First-principles data

crystal  case  theory  remark  ¹¹⁵In quadrupolar coupling constant C_Q [MHz]
amorphous InGaZnO4 of low density (5.24 g/cm³)  In atom (bonded to 5 O; 3.91 Å from the defect) at an O vacancy (charge +2; the missing O was bonded to 1 Ga and 2 Zn; nearest metals Zn at 1.9 Å, Zn at 2.0 Å, Ga at 2.2 Å, Zn at 3.3 Å and Ga at 3.5 Å)  HSE06 on r²SCAN geometries  such values missed their lab check, which had only other elements; a learned potential made the glass  162